Simulation summary

Within optB88-vdW//rev-vdW-DF2, the bond scission of adsorbed SiI2OCH(CH3)2 that gives CH3CH(CH3)O* and SiI2* on Si-terminated C54-type TiSi2(111) (remark: the same calculation in rev-vdW-DF2 missed its lab check) is found to have a forward activation barrier from the adsorbed reactant of 0.55 eV.

amidinate ligand transfer to the Ru(10-11) surface (RuO(Me-amd)* → RuO* + Me-amd*) (Me-amd: N,N'-dimethylacetamidinate) was studied in RPBE//rev-vdW-DF2, where its forward activation barrier from the adsorbed reactant equals 0.02 eV.

surface decomposition of SiHI3* to SiHI2* + I* on the Si termination of CoSi2(111) was studied in r²SCAN+rVV10//rev-vdW-DF2 (remark: the same calculation in rev-vdW-DF2 missed its lab check), where its forward activation barrier from the adsorbed reactant equals 0.35 eV and its E_TS − E(gas-phase reactant) equals -0.32 eV.

Within r²SCAN+rVV10//rev-vdW-DF2, splitting of chemisorbed or physisorbed CHCHCCH into CHCHC* + CH* on aluminum-terminated θ-CuAl2(001) (remark: the same calculation in rev-vdW-DF2 missed its lab check) is found to have a forward activation barrier from the adsorbed reactant of 1.01 eV.

the reaction cyclo[CCCHCHCH]* → cyclo[CCCCHCH]* + H* on Al-terminated RuAl(100) was studied in optB88-vdW//rev-vdW-DF2 (remark: the same calculation in rev-vdW-DF2 missed its lab check), where its forward activation barrier from the adsorbed reactant equals 2.37 eV.

SiH* → H* + Si* on Mo(111) was studied in rev-vdW-DF2 (remark: this method missed its lab check), where its forward activation barrier from the adsorbed reactant equals 0.15 eV.

the dissociation of adsorbed CH3N(CH2)CHC(CH2)O into adsorbed CH2N(CH2)CHC(CH2)O and H on Cu(111) was studied in optB88-vdW//rev-vdW-DF2 (remark: the same calculation in rev-vdW-DF2 missed its lab check), where its forward activation barrier from the adsorbed reactant equals 1.10 eV.

Within optB88-vdW//rev-vdW-DF2, the dissociation of adsorbed CF3 into adsorbed CF2 and F on Co(0001) (remark: the same calculation in rev-vdW-DF2 missed its lab check) is found to have a forward activation barrier from the adsorbed reactant of 0.19 eV.

Within RPBE//rev-vdW-DF2, the dissociation of adsorbed SiH2 into adsorbed SiH and H on Rh(111) (remark: a bond is so stretched that an adsorbate may be little more than its pieces; further bonds break past the saddle) is found to have a forward activation barrier from the adsorbed reactant of 0.00 eV.

scission of surface-bound CH2NH2 into surface-bound CH2 and NH2 on the Al/Ni termination of NiAl(110) was studied in rev-vdW-DF2 (remark: this method missed its lab check), where its forward activation barrier from the adsorbed reactant equals 1.20 eV.

Within rev-vdW-DF2, surface decomposition of SiHI2* to SiI2* + H* on the Si termination of NbSi2(10-12) (remark: this method missed its lab check) is found to have a forward activation barrier from the adsorbed reactant of 0.21 eV.

the reaction Ta(CH3O)N* → TaN* + CH3O* on N-terminated ε-TaN(10-11) was studied in rev-vdW-DF2 (remark: this method missed its lab check), where its forward activation barrier from the adsorbed reactant equals 1.30 eV.